r2SCAN+U, by a search for non-collinear orders run on Mg₂VO₃ [P3̄m1, trigonal] finished: total magnetic moment allowing for noncollinear order = 0.00 μB per formula unit